Computed values

At the r2SCAN ΔSCF level, an O atom (neighbours Ga at 1.85 Å (which has 4 O), Zn at 2.02 Å (4 O), Zn at 2.07 Å (4 O), Zn at 2.15 Å (5 O)) in a-Ga-Zn-O (cation ratio Ga:Zn = 1:2) (undefected host, quenched structure no. 3) (remark: not checked against measurements; a learned potential made the glass) shows an oxygen 1s core-level binding energy minus its mean value in the film without defects of 0.11 eV.

At the r2SCAN+rVV10 level, one H2 molecule in non-crystalline LaAlO₃ (at one cell's bottleneck, in a ring of 1 Al, 3 La and 4 O atoms, centred 1.83 Å from the nearest atom of the undisturbed glass, closest contact H to O 1.89 Å) (remark: not checked against measurements; a learned potential made the glass; for the intact gas, which may also react with the glass; a lower path may be missing; a structure isn't fully relaxed) shows a diffusion energy barrier ΔE_diff (top of the easiest pathway through the glass, with the lowest-energy site as zero) of 1.38 eV.

According to HISS, a near-interface Si dangling bond with one O and two Si back-bonds at SiO₂-covered Si₀.₇₅Ge₀.₂₅(001) strained to Si (0.7 Å into the Si0.75Ge0.25 from interface 2, total charge +1, reaction: Si-F → bare Si + F in a nearby bond) (remark: one path at one site in one model; more than one step, with one saddle converged; not checked against measurements) has a reverse reaction barrier of 1.50 eV.

At the r2SCAN on HSE06 geometries level, C on O's site next to Fe on Ga's site in β-Ga2O3 in C2/m (charge +3, spin 2, on the Ga site with 6 O at a mean 2.00 Å and the O site with 3 Ga at a mean 1.87 Å, about Cs symmetry, nucleus: Ga with 4 O at 1.79 to 1.92 Å, 2.8 Å from the atom with the most spin, mean of 2 alike) (remark: the isotropic part lacks core polarization; in a test radical the isotropic part was over 25% off the all-electron value) shows an isotropic hf interaction constant a of ⁶⁹Ga of 1.27 MHz and a b(⁶⁹Ga) (axial hf term, A∥ = a + 2b) of 0.71 MHz.